Task: estimate the PBE+D3(BJ) result for a freestanding sheet of rhombohedral TiGePTe₂ (R3m) (2-layer slab) (remark: doubtful).
Answer: electron work function 4.85 eV

Q: What does DFT (r2SCAN) give for the (0001) surface of SnGe (R-3m) (21.5 Å film, hydrogen-capped)?
A: The electron work function is 4.61 eV.

Q: What does DFT (r2SCAN) give for a (101̄0) slab of Cr₂GaC MAX phase (film 9.8 angstroms in thickness) (remark: doubtful)?
A: The electron work function is 4.21 eV.

Task: estimate the DFT (LDA) result for a freestanding sheet of monoclinic NbW₂S₃Se₃ (Cm) (1 monolayer).
Answer: electron work function 5.74 eV

Task: estimate the PW91 result for a (112̄0) slab of rhombohedral C₃Si (R3m) (film 8.5 angstroms in thickness).
Answer: electron work function 4.86 eV

Task: estimate the DFT (LDA) result for a freestanding sheet of monoclinic ZrTaSnS₆ (Cm) (2-layer slab).
Answer: electron work function 5.87 eV

Q: What does DFT (PBE) give for a (001) slab of orthorhombic WMo₂Si₆ (C222) (film 13.2 angstroms in thickness)?
A: The electron work function is 4.16 eV.

Task: estimate the DFT (PBEsol) result for a (001) slab of B20 NiSi (film 4.5 angstroms in thickness).
Answer: electron work function 4.68 eV
In experiments on NiSi (Pnma), the work function is 4.82 eV.

Q: What does DFT (PBE) give for a (101̄0) slab of trigonal Zr₃CN₂ (P3̄m1) (film 8.5 angstroms in thickness)?
A: The electron work function is 3.62 eV.

Q: What does DFT (PBE) give for a (101) slab of tetragonal Na₂Zn (I4/mcm) (film 4.5 angstroms in thickness)?
A: The electron work function is 2.67 eV.

Task: estimate the DFT (PBE) result for a (112̄0) slab of hexagonal HfWN₂ (P6̄m2) (film 7.4 angstroms in thickness).
Answer: electron work function 4.21 eV

Q: What does DFT (LDA) give for a (0001) slab of hexagonal Mg₃Au (P6₃/mmc) (film 4.3 angstroms in thickness)?
A: The electron work function is 3.18 eV.

Q: What does DFT (PBE) give for a (010) film of TiSnO4 (about 10 Å thick ({110} on the underlying tetragonal axes), with S for the outermost O)?
A: The electron work function is 5.72 eV.

Q: What does DFT (PBEsol) give for the (100) surface of Cs2CuNbSe4 (Fddd) (4.3 Å film)?
A: The electron work function is 3.55 eV.

Task: estimate the rev-vdW-DF2 result for a (100) slab of tetragonal LiSc₂Ga₂ (P4/mbm) (film 6.9 angstroms in thickness).
Answer: electron work function 3.57 eV

Task: estimate the DFT (LDA) result for a (110) thin film of LaAlGe (~8 Å thick).
Answer: electron work function 3.74 eV

Task: estimate the DFT (PBE) result for a (112̄0) slab of trigonal TaCo₂Cu (P3m1) (film 4.0 angstroms in thickness).
Answer: electron work function 3.57 eV

Task: estimate the DFT (PBEsol) result for the (010) surface of Ta3WMo2 (Amm2) (9.6 Å film).
Answer: electron work function 4.03 eV

Task: estimate the DFT (PBEsol) result for a (101) slab of tetragonal BaRu₂P₂ (I4/mmm) (film 7.6 angstroms in thickness).
Answer: electron work function 4.34 eV

Task: estimate the DFT (LDA) result for a freestanding sheet of monoclinic TaMoSe₄ (Cm) (2-layer slab).
Answer: electron work function 5.76 eV

Task: estimate the DFT (PBE) result for a (0001) slab of rhombohedral Li₃Ga₂ (R3̄m) (film 9.2 angstroms in thickness).
Answer: electron work function 4.19 eV

Q: What does DFT (r2SCAN) give for a (010) slab of orthorhombic TaWO₄ (Cmmm) (film 10.6 angstroms in thickness)?
A: The electron work function is 4.55 eV.

Task: estimate the DFT (PBE) result for the (001) surface of IrRh2Al3 (C2/m) (12.6 Å film).
Answer: electron work function 4.76 eV

Q: What does DFT (PBE) give for a (110) slab of tetragonal AgCoAl (I4mm) (film 8.2 angstroms in thickness)?
A: The electron work function is 4.43 eV.

Q: What does DFT (PBEsol) give for the (11-20) surface of WTiC2 (P-6m2) (3.6 Å film)?
A: The electron work function is 4.28 eV.

Q: What does DFT (PBEsol) give for the (10-10) surface of Ti3CN2 (P-3m1) (5.2 Å film)?
A: The electron work function is 3.81 eV.

Q: What does DFT (PBEsol) give for Nb substituting for W in a sheet of WTe2 (1 in 12)?
A: The electron work function is 4.92 eV.

Q: What does revPBE give for a (111) thin film of In (ca. 9 Å thick, outermost indium exchanged for tantalum)?
A: The electron work function is 4.11 eV.

Task: estimate the DFT (PBE) result for a (001) slab of monoclinic Ni₃Sn₄ (C2/m) (film 5.1 angstroms in thickness).
Answer: electron work function 4.35 eV

Task: estimate the DFT (PBE) result for a (311) slab of Au (film 8.6 angstroms in thickness).
Answer: electron work function 5.09 eV
When Au (Fm-3m) is measured, the work function is 5.1 eV (approximate).

Task: estimate the DFT (PBE) result for a (010) slab of orthorhombic NbMo₅ (Cmmm) (film 13.3 angstroms in thickness).
Answer: electron work function 4.20 eV

Q: What does DFT (PBE) give for the (100) surface of GaSn (I-4m2) (16.6 Å film)?
A: The electron work function is 4.10 eV.